Calculated properties

Compound  Symmetry  System  measured  Functional  Remark  Result
Br1 Fe1 N3 O3  P6_3mc, No. 186  pressure: 2 GPa  -  MGGAC  doubtful  hole mass (harmonic mean over directions) 3.057 m_e
Rb2CdGe  Cmcm  -  -  DFT (r2SCAN)  -  hole mass (harmonic mean over directions) 1.130 m_e
La1 N2 O2 Si1 Y1  P3m1, No. 156  at the lattice parameters of LaYCN2O2  -  DFT-LDA  doubtful  hole mass (harmonic mean over directions) 1.833 m_e
C6 Cl2 N2 S4  P2_1/c, No. 14  pressure: 2 GPa  -  DFT-LDA  -  hole mass (harmonic mean over directions) 2.000 m_e
ordered W0.25Mo0.75Se2  P-6m2, No. 187  -  -  MGGAC  -  hole mass (harmonic mean over directions) 1.058 m_e
BaAu2F12  P-4m2  -  -  r2SCAN+D3(BJ)  doubtful  hole mass (harmonic mean over directions) 3.499 m_e
Br6 Sb1 Tl3  Fm-3m, No. 225  -  -  revTPSS  -  hole mass (harmonic mean over directions) 0.102 m_e
delafossite AgInO2  R-3m, No. 166  biaxially strained by -1% in the (11-20) plane  -  DFT (r2SCAN)  doubtful  hole mass (harmonic mean over directions) 0.977 m_e
Li2ZnBr2I2  P1  -1% uniaxial strain along [010]  -  GLLB-SC  -  hole mass (harmonic mean over directions) 1.323 m_e
C9H7N3OS  P-1, No. 2  -  -  PBEsol+D3  doubtful  hole mass (harmonic mean over directions) 5.968 m_e
C4H5N3O5  P-1, No. 2  biaxially strained by -3.6% in the (001) plane  -  SOGGA  doubtful  hole mass (harmonic mean over directions) 5.797 m_e
C9 Ca9 Se1 Te2  P-62m, No. 189  -  -  rSCAN  -  hole mass (harmonic mean over directions) 0.489 m_e
C12H12N2Te2  P-1  +2.4% uniaxial strain along [001], other dimensions held  -  rVV10  -  hole mass (harmonic mean over directions) 1.171 m_e; energy relative to the unstrained cell 0.379 meV/atom; uniaxial stress, positive in tension 0.417 GPa
C4H7BrINS2  Cc, No. 9  -  -  rVV10  -  hole mass (harmonic mean over directions) 2.350 m_e
Cs1 I6 K4 Rb1  C2/m, No. 12  -  -  DFT (r2SCAN)  -  hole mass (harmonic mean over directions) 1.186 m_e
27R-SiC  -  -  SiC (α, hexagonal, P63mc): hole mass = 1 m_e  DFT (PBEsol)  -  hole mass (harmonic mean over directions) 0.622 m_e
RbLiZnTe2  I-4m2  on the lattice of KLiZnTe2  -  EV93  doubtful  hole mass (harmonic mean over directions) 0.636 m_e
Br6 Pb2 Sr1  R-3m, No. 166  at the lattice parameters of CaPb2Br6  -  hybrid DFT (HSE06)  doubtful  hole mass (harmonic mean over directions) 2.071 m_e
CdSbO2F  P21/m  +1% uniaxial strain along [010]  -  r2SCAN+D3(BJ)  -  hole mass (harmonic mean over directions) 0.886 m_e; energy relative to the unstrained cell 0.528 meV/atom; uniaxial stress, positive in tension 1.078 GPa
Al1 Au1 Cd2 Te4  I-42m, No. 121  -  -  DFT-LDA  doubtful: the gap is so narrow that the bands may be inverted  hole mass (harmonic mean over directions) 0.087 m_e
H1 La1 S1  P-6m2, No. 187  pressure: 6 GPa  -  DFT (PBEsol)  -  hole mass (harmonic mean over directions) 0.389 m_e
B2Al5P7  R3m  at 6 GPa  -  DFT (r2SCAN)  -  hole mass (harmonic mean over directions) 0.395 m_e
ordered MoSe0.25Te1.75  P3m1, No. 156  biaxially strained by -2.4% in the (0001) plane  -  rev-vdW-DF2  doubtful: two programs disagree under rev-vdW-DF2  hole mass (harmonic mean over directions) 1.042 m_e
Cs2LiCoC6N6  Fm-3m  -  -  rSCAN  -  hole mass (harmonic mean over directions) 3.674 m_e